Calculated properties

| compound | symmetry | method | density [g/cm³] | energy above competing phases [meV/atom] | cohesive energy [eV/atom] | states at Fermi level [per eV per atom] |
|---|---|---|---|---|---|---|
| SrBi3 intermetallic | Pm-3m, no. 221 | r2SCAN+rVV10 | 9.38 | 35 | 2.91 | 0.42 |